Calculated properties

crystal & symmetry & system & method & theoretical minimum direct band gap [eV] & experiment \\
\hline
ScAsO4 & Cmmm & - & r²SCAN & 1.438 & - \\
KRbS & P63/mmc & - & HSE & 2.826 & - \\
ZnCd5S4Se2 & Cm & - & r²SCAN & 1.417 & - \\
NaBaSeF & P4/nmm & - & r2SCAN+D3(BJ)-ATM & 3.519 & - \\
MgHg2ZnTe4 & P3m1 & strained +3.38% in shear between [11-20] and [0001] & RS-DDH & 0.745 & - \\
BeCN2 & I-4m2 & - & WC & 4.165 & - \\
GaBP2 & P-4m2 & under uniaxial strain of +0.5% in the [001] direction & HSE & 1.531 & - \\
Mg2HgZnS4 & P3m1 & - & HSE & 2.170 & - \\
Na4Be4AsP3 & I4mm & under 6 GPa pressure & GW (G0W0 from r2SCAN) & 2.625 & - \\
Al4S4TeSe & Imm2 & - & HSE & 3.675 & - \\
cubic gallium nitride & - & under uniaxial strain of -1.5% in the [111] direction & LDA & 2.052 & unstrained GaN (zincblende, F-43m): band gap 3.3 eV (0 K) \\
InAlPAs & P3m1 & under uniaxial strain of -1.5% in the [1-100] direction & GGA-PBEsol & 1.107 & - \\